Relaxed structures from a DFT study of interstitial H at the In core of the 30° Shockley partial in InP (F-43m)

They can include metastable forms and reference structures, such as a clean host or a free molecule. Learned potentials proposed many of the starting structures, and made any amorphous part.

The defect in the dipole's cell (HIn288P288, charge +1), relaxed in r2SCAN:
577
Lattice="22.3452 -20.4671 0.9988 21.172 20.4671 -0.9253 0 0 16.707" pbc="T T T"
P 13.01 9.783 -0.398
In 27.545 7.225 -0.259
P 27.512 9.779 -0.256
In 15.44 10.622 -0.266
In 29.908 10.643 -0.341
P 17.895 6.387 -0.225
P 25.14 6.376 -0.199
In 20.313 7.227 -0.192
P 20.286 9.782 -0.201
In 22.699 10.629 -0.2
P 15.478 13.187 -0.235
P 22.702 13.185 -0.155
In 17.904 14.043 -0.159
In 25.108 14.037 -0.194
P 17.98 16.601 -0.06
P 25.134 16.591 -0.109
In 15.857 0.44 0.032
In 20.404 17.471 -0.047
P 13.521 -0.482 0.139
In 13.546 -3.037 0.294
In 27.961 -2.953 0.251
P 30.529 -7.238 0.394
In 11.176 -6.569 0.486
In 32.987 -6.48 0.537
P 11.226 -4.054 0.496
P 8.737 -7.283 0.623
P 33.217 -3.91 0.74
In 6.35 -3.006 0.742
P 6.397 -0.443 0.876
In 35.617 -2.921 0.961
In 4.064 0.469 0.999
P 42.973 -0.439 1.108
In 40.581 0.428 1.178
P 4.409 3.004 1.25
P 35.652 -0.386 1.296
In 6.861 3.83 1.309
P 6.921 6.387 1.424
In 35.933 3.89 1.521
P 9.977 -0.64 1.633
P 35.97 6.439 1.559
In 9.36 7.196 1.621
P 11.892 2.919 1.719
P 33.529 3.118 1.681
In 31.146 7.287 1.698
P 31.13 9.832 1.729
In 11.81 10.621 1.695
In 14.302 3.822 1.843
P 14.245 6.379 1.767
P 28.761 6.39 1.822
P 16.657 9.783 1.833
In 26.311 10.629 1.839
P 26.422 2.976 1.949
In 28.82 3.834 1.88
P 21.522 6.378 1.903
In 16.67 7.224 1.854
In 23.933 7.226 1.89
P 23.903 9.781 1.885
In 19.078 10.631 1.887
P 19.098 13.189 1.932
P 26.306 13.184 1.879
In 21.513 14.045 1.944
P 31.277 -0.448 1.952
P 19.179 2.975 1.951
In 21.59 3.824 1.963
P 21.575 16.603 2.04
In 23.985 17.47 2.006
P 24.163 -0.442 2.101
In 12.245 0.408 2.143
In 19.34 0.427 2.129
In 26.554 0.427 2.07
P 16.942 -0.429 2.182
P 19.533 -17.48 2.301
In 21.941 -16.618 2.254
P 22.007 -14.06 2.338
In 24.423 -13.212 2.344
In 21.99 -6.394 2.338
P 21.919 -3.839 2.258
P 29.227 -3.842 2.342
In 17.096 -2.982 2.297
In 24.327 -2.992 2.266
In 33.526 0.657 2.339
In 17.202 -13.192 2.4
P 24.445 -10.652 2.373
P 17.201 -10.639 2.427
In 19.609 -9.795 2.377
In 26.864 -9.812 2.42
P 19.581 -7.239 2.357
P 26.856 -7.249 2.384
In 14.75 -6.406 2.448
P 14.705 -3.85 2.408
In 29.276 -6.405 2.465
In 9.963 -3.104 2.479
In 31.62 -2.919 2.473
P 31.73 -10.694 2.567
In 12.374 -9.82 2.567
P 12.356 -7.271 2.61
P 34.196 -7.277 2.661
In 7.533 -6.435 2.719
P 7.56 -3.884 2.78
In 7.828 0.428 2.806
In 36.628 -6.429 2.855
P 36.75 -3.872 3.019
In 39.176 -3.007 3.064
P 2.982 -0.438 3.107
In 0.596 0.438 3.169
P 39.389 -0.456 3.252
In 37.004 0.387 3.368
P 8.136 2.928 3.38
P 37.106 2.966 3.575
In 10.593 3.72 3.748
P 10.586 6.304 3.732
In 34.775 7.27 3.664
In 32.384 3.986 3.794
P 32.345 6.513 3.789
In 13.007 7.191 3.846
P 13.02 9.761 3.799
In 29.925 10.658 3.829
P 30.037 2.97 3.949
In 27.553 7.241 3.911
P 27.523 9.795 3.917
In 15.443 10.621 3.919
P 15.524 2.968 3.969
In 17.949 3.816 4.024
In 25.209 3.829 4.029
P 17.887 6.373 3.954
P 25.149 6.383 3.974
In 20.306 7.223 3.987
P 20.287 9.78 3.976
In 22.701 10.634 3.977
P 15.473 13.183 3.959
P 22.718 13.194 4.021
In 17.897 14.034 4.029
In 25.127 14.054 3.982
In 30.119 0.395 4.085
P 22.81 2.972 4.057
P 25.194 16.615 4.067
In 20.396 17.465 4.148
P 20.574 -0.438 4.202
P 27.731 -0.45 4.18
In 15.656 0.424 4.233
In 22.963 0.422 4.18
P 17.984 16.59 4.154
P 23.135 -17.472 4.341
In 25.555 -16.612 4.345
In 20.711 -2.989 4.341
In 18.327 -16.624 4.401
P 25.63 -14.054 4.437
In 20.799 -13.208 4.432
P 23.206 -7.244 4.434
In 18.374 -6.396 4.448
P 18.312 -3.843 4.377
P 25.557 -3.848 4.368
In 27.97 -2.991 4.41
P 13.218 -0.437 4.368
P 18.391 -14.063 4.475
In 28.054 -13.212 4.504
P 20.812 -10.649 4.463
P 28.092 -10.648 4.519
In 16.001 -9.8 4.527
In 23.225 -9.802 4.458
P 15.973 -7.249 4.519
In 25.623 -6.404 4.461
In 13.472 -2.988 4.474
P 13.601 -10.656 4.622
In 30.52 -9.804 4.633
P 30.535 -7.226 4.569
P 33.005 -3.737 4.564
In 11.113 -6.36 4.672
In 32.955 -6.326 4.682
P 11.056 -3.769 4.689
P 8.732 -7.257 4.797
In 6.437 -2.998 4.91
P 6.743 -0.439 5
In 35.476 -2.963 5.059
In 4.3 0.429 5.141
In 33.597 0.653 5.136
P 42.896 -0.442 5.301
In 40.511 0.433 5.384
P 4.448 2.983 5.416
P 35.846 -0.463 5.491
In 6.886 3.816 5.466
P 6.935 6.379 5.586
In 35.956 3.899 5.679
P 35.978 6.445 5.74
In 9.366 7.202 5.788
P 11.841 2.884 5.927
P 33.566 3.105 5.853
In 31.138 7.299 5.893
P 31.127 9.841 5.91
In 11.798 10.665 5.85
In 14.274 3.787 6.036
In 28.809 3.837 6.013
P 14.235 6.351 5.956
P 28.755 6.394 5.991
In 16.661 7.21 6.033
P 16.656 9.77 6.014
In 26.309 10.625 6.013
P 19.186 2.975 6.123
P 26.414 2.973 6.118
In 21.595 3.823 6.136
P 21.524 6.377 6.077
In 23.934 7.224 6.062
P 23.902 9.779 6.06
In 19.078 10.622 6.066
P 19.103 13.18 6.11
P 26.3 13.178 6.061
In 21.517 14.043 6.117
P 31.464 -0.384 6.16
P 21.59 16.6 6.215
In 23.996 17.479 6.169
P 16.962 -0.439 6.278
P 24.142 -0.444 6.289
In 19.354 0.426 6.261
In 26.529 0.421 6.253
In 21.929 -16.614 6.435
P 21.917 -3.84 6.442
In 24.326 -2.993 6.439
P 19.519 -17.477 6.481
P 22.002 -14.056 6.515
In 24.416 -13.2 6.522
P 24.446 -10.642 6.549
P 19.578 -7.238 6.542
In 21.988 -6.395 6.518
P 14.704 -3.859 6.533
P 29.256 -3.817 6.515
In 17.093 -2.99 6.45
In 17.209 -13.188 6.576
P 17.203 -10.635 6.612
In 19.61 -9.793 6.557
In 26.867 -9.8 6.597
P 26.864 -7.238 6.56
In 14.756 -6.414 6.605
In 29.285 -6.381 6.633
In 31.675 -2.905 6.568
In 12.101 0.4 6.564
P 31.731 -10.688 6.739
In 12.374 -9.825 6.702
P 12.358 -7.277 6.699
P 34.169 -7.225 6.793
In 7.528 -6.45 6.907
In 9.927 -3.103 6.919
In 36.604 -6.407 7.036
P 7.529 -3.904 7.001
P 36.66 -3.849 7.158
In 39.101 -2.992 7.228
P 3.014 -0.426 7.196
In 7.684 0.447 7.233
In 0.62 0.438 7.287
P 39.321 -0.44 7.469
In 36.934 0.458 7.608
P 8.093 2.966 7.583
P 9.933 -0.63 7.745
P 37.104 3.011 7.761
In 34.762 7.285 7.839
In 10.562 3.742 7.943
In 32.362 3.912 7.938
P 10.578 6.322 7.909
P 32.352 6.463 7.954
In 12.998 7.213 8.017
P 13.01 9.788 7.959
In 29.908 10.645 8.01
P 15.556 2.971 8.144
P 29.994 3.011 8.111
P 17.897 6.385 8.132
In 27.543 7.229 8.084
P 27.512 9.782 8.093
In 15.439 10.629 8.091
P 15.47 13.192 8.125
In 30.162 0.467 8.177
P 22.804 2.97 8.235
In 17.967 3.834 8.197
In 25.208 3.824 8.202
P 25.14 6.377 8.151
In 20.315 7.225 8.163
P 20.289 9.78 8.155
In 22.702 10.628 8.155
P 22.705 13.183 8.201
In 17.897 14.041 8.197
In 25.11 14.036 8.161
P 25.139 16.59 8.249
P 27.774 -0.43 8.325
P 17.968 16.599 8.3
In 20.394 17.471 8.312
P 20.526 -0.433 8.385
In 15.857 0.438 8.386
In 22.926 0.418 8.36
P 23.143 -17.473 8.507
In 25.565 -16.614 8.504
P 25.564 -3.839 8.539
In 20.685 -2.985 8.511
P 13.521 -0.482 8.493
In 18.336 -16.616 8.586
P 25.634 -14.057 8.602
In 20.801 -13.205 8.612
P 20.818 -10.647 8.641
In 23.23 -9.8 8.636
P 23.21 -7.242 8.609
In 18.359 -6.392 8.627
In 25.624 -6.396 8.631
P 18.283 -3.836 8.554
In 13.547 -3.037 8.647
In 27.977 -2.974 8.56
P 18.394 -14.057 8.655
In 28.062 -13.224 8.669
P 28.092 -10.657 8.691
In 15.984 -9.795 8.705
P 15.953 -7.239 8.7
P 30.528 -7.229 8.741
P 32.992 -3.748 8.699
P 13.574 -10.627 8.799
In 30.516 -9.806 8.805
In 11.177 -6.569 8.839
In 32.949 -6.332 8.847
P 11.226 -4.053 8.85
P 8.738 -7.282 8.975
In 6.354 -3.006 9.098
In 35.43 -2.925 9.225
P 6.399 -0.442 9.231
In 4.066 0.47 9.354
P 42.969 -0.439 9.462
In 40.576 0.426 9.53
P 35.633 -0.394 9.636
P 4.411 3.005 9.604
In 6.862 3.832 9.662
P 6.924 6.39 9.777
In 35.931 3.893 9.868
P 35.969 6.441 9.91
P 9.978 -0.639 9.987
P 33.521 3.137 10.028
In 9.362 7.201 9.972
In 31.145 7.294 10.048
In 11.797 10.668 10.026
P 11.893 2.92 10.072
P 14.247 6.38 10.12
P 31.13 9.838 10.082
In 14.303 3.823 10.198
In 28.807 3.856 10.208
P 28.756 6.407 10.168
In 16.671 7.226 10.209
In 23.935 7.225 10.243
P 16.658 9.785 10.187
P 23.906 9.78 10.239
In 19.079 10.631 10.241
In 26.313 10.628 10.193
P 26.308 13.183 10.234
P 31.256 -0.434 10.301
P 19.181 2.974 10.305
P 26.417 2.979 10.295
In 21.592 3.822 10.316
P 21.525 6.376 10.257
P 19.098 13.189 10.285
In 21.512 14.044 10.297
P 24.158 -0.438 10.447
In 26.551 0.428 10.395
P 21.574 16.602 10.393
In 23.984 17.47 10.361
P 16.942 -0.43 10.536
In 12.246 0.409 10.497
In 19.34 0.426 10.481
In 21.94 -16.618 10.609
P 21.902 -3.842 10.604
In 24.302 -2.989 10.591
In 33.511 0.668 10.633
P 19.533 -17.482 10.656
P 22.007 -14.061 10.691
In 24.422 -13.213 10.697
P 24.443 -10.653 10.726
In 19.608 -9.796 10.729
P 26.849 -7.25 10.733
P 19.579 -7.241 10.711
In 21.988 -6.396 10.689
P 29.213 -3.835 10.689
In 17.097 -2.982 10.65
In 31.629 -2.938 10.662
In 17.201 -13.191 10.752
P 17.2 -10.638 10.78
In 26.863 -9.812 10.769
In 14.751 -6.405 10.802
In 29.264 -6.397 10.798
P 14.705 -3.849 10.762
In 9.966 -3.104 10.833
P 31.73 -10.688 10.914
In 12.375 -9.817 10.92
P 12.356 -7.268 10.964
P 34.164 -7.217 10.968
In 7.536 -6.436 11.073
P 7.564 -3.885 11.135
In 36.602 -6.401 11.2
In 7.83 0.429 11.16
P 36.649 -3.839 11.309
In 39.107 -3.007 11.391
P 2.98 -0.438 11.46
In 0.593 0.437 11.522
P 39.375 -0.458 11.6
In 36.99 0.384 11.705
P 8.138 2.93 11.734
P 37.098 2.964 11.923
In 34.777 7.275 12.016
In 10.594 3.722 12.1
In 32.384 4.004 12.143
P 10.586 6.308 12.083
P 32.345 6.527 12.142
P 13.013 9.781 12.129
In 13.004 7.206 12.19
In 29.926 10.659 12.185
P 15.526 2.968 12.322
P 30.019 3.028 12.289
P 17.889 6.373 12.307
P 25.15 6.383 12.329
In 20.308 7.222 12.34
In 27.553 7.242 12.266
P 20.289 9.78 12.329
P 27.525 9.796 12.273
In 15.438 10.634 12.265
In 22.703 10.633 12.331
P 15.462 13.199 12.297
In 25.128 14.052 12.336
In 30.077 0.475 12.38
P 22.811 2.972 12.411
In 17.952 3.816 12.378
In 25.21 3.829 12.379
P 22.719 13.192 12.373
In 17.89 14.04 12.375
P 25.196 16.614 12.42
P 27.714 -0.435 12.522
In 22.962 0.422 12.53
P 17.955 16.598 12.478
In 20.376 17.466 12.488
P 20.574 -0.439 12.555
In 15.658 0.423 12.588
P 23.134 -17.473 12.695
In 25.554 -16.613 12.699
P 25.496 -3.859 12.706
P 18.312 -3.843 12.732
In 20.709 -2.989 12.695
In 27.876 -2.983 12.694
P 13.22 -0.437 12.722
In 18.321 -16.625 12.752
P 18.388 -14.064 12.828
P 25.629 -14.055 12.79
In 20.796 -13.211 12.785
P 20.809 -10.651 12.817
In 23.222 -9.806 12.81
P 23.199 -7.248 12.788
In 18.375 -6.396 12.802
In 25.617 -6.415 12.81
P 33.002 -3.735 12.843
In 13.475 -2.988 12.829
In 28.053 -13.214 12.856
P 28.088 -10.649 12.871
In 16.002 -9.798 12.88
P 15.974 -7.248 12.873
P 30.524 -7.235 12.905
P 13.602 -10.652 12.975
In 30.517 -9.816 12.982
In 11.115 -6.36 13.026
In 32.933 -6.336 13.021
P 11.059 -3.769 13.044
P 8.734 -7.256 13.152
In 6.438 -2.999 13.264
In 35.479 -2.932 13.412
P 6.742 -0.439 13.353
In 33.614 0.68 13.421
In 4.299 0.428 13.494
P 42.889 -0.442 13.651
In 40.503 0.433 13.731
P 35.843 -0.445 13.848
P 4.448 2.983 13.769
In 6.886 3.815 13.819
P 6.935 6.379 13.939
In 35.952 3.9 14.028
P 35.977 6.446 14.093
In 9.366 7.199 14.142
P 33.56 3.11 14.202
In 11.802 10.656 14.195
In 31.283 -2.723 14.338
P 11.841 2.885 14.279
P 14.232 6.356 14.3
In 31.14 7.3 14.252
P 31.128 9.841 14.266
In 14.273 3.791 14.386
In 28.803 3.845 14.379
P 21.526 6.376 14.432
P 28.754 6.4 14.351
In 16.659 7.213 14.382
In 23.936 7.223 14.418
P 16.653 9.775 14.358
P 23.903 9.778 14.415
In 19.075 10.625 14.415
In 26.31 10.623 14.37
P 26.3 13.176 14.416
P 31.426 -0.253 14.478
P 19.188 2.974 14.478
P 26.411 2.978 14.474
In 21.598 3.823 14.492
P 19.1 13.184 14.456
In 21.515 14.044 14.466
In 23.991 17.479 14.516
P 16.965 -0.439 14.632
P 24.135 -0.444 14.644
In 19.356 0.425 14.617
In 26.516 0.429 14.6
P 21.582 16.602 14.554
P 19.515 -17.478 14.831
In 21.926 -16.615 14.787
P 21.912 -3.842 14.8
P 29.113 -3.849 14.839
In 17.096 -2.99 14.807
In 24.316 -2.991 14.803
P 22 -14.058 14.869
In 17.208 -13.188 14.929
In 24.414 -13.203 14.875
P 24.442 -10.644 14.902
In 19.609 -9.794 14.911
P 19.578 -7.239 14.896
P 26.859 -7.242 14.915
In 21.987 -6.397 14.874
P 14.707 -3.859 14.888
In 12.102 0.4 14.918
P 17.202 -10.636 14.966
In 26.863 -9.807 14.951
In 14.756 -6.413 14.959
In 29.29 -6.424 14.975
P 31.731 -10.689 15.091
In 12.375 -9.825 15.057
P 12.359 -7.277 15.053
P 34.174 -7.226 15.129
In 7.528 -6.451 15.261
In 9.928 -3.103 15.272
In 36.612 -6.403 15.388
P 7.529 -3.904 15.355
P 36.665 -3.842 15.508
P 3.011 -0.426 15.547
In 39.113 -2.989 15.572
In 0.617 0.438 15.637
In 7.683 0.446 15.586
P 39.323 -0.438 15.823
P 8.092 2.965 15.936
In 36.94 0.468 15.969
P 9.933 -0.63 16.097
P 37.102 3.018 16.114
H 32.824 -3.409 16.17
In 34.762 7.282 16.194
In 10.562 3.741 16.297
In 32.368 3.901 16.302
P 10.577 6.321 16.263
P 32.353 6.453 16.311
In 12.999 7.208 16.366
P 15.554 2.973 16.495
P 29.996 3.007 16.474
In 17.966 3.835 16.549
In 30.129 0.464 16.572
P 22.806 2.969 16.592
In 25.209 3.823 16.565
P 20.528 -0.433 16.742
P 27.752 -0.425 16.683
In 22.929 0.418 16.723
P 23.141 -17.474 16.859
In 18.336 -16.614 16.938
In 25.563 -16.616 16.856
P 18.288 -3.835 16.911
P 25.561 -3.842 16.9
In 20.691 -2.985 16.874
P 18.394 -14.056 17.008
P 25.632 -14.058 16.955
In 20.802 -13.205 16.966
In 28.06 -13.229 17.023
P 28.088 -10.661 17.046
P 20.818 -10.647 16.995
In 23.23 -9.8 16.991
P 23.212 -7.242 16.965
In 18.359 -6.392 16.982
In 25.628 -6.4 16.994
In 15.984 -9.796 17.059
P 15.953 -7.24 17.054
P 13.574 -10.63 17.154
In 30.514 -9.821 17.162
